{"compound": "monoclinic InGa3TeSeS2", "space_group": "Cm, No. 8", "method": "SCAN", "remark": "doubtful: it includes the strain energy of another functional's geometry", "mixing energy relative to Ga4TeSeS2 and In4TeSeS2 in the Cm structure [meV atom⁻¹]": 21.29}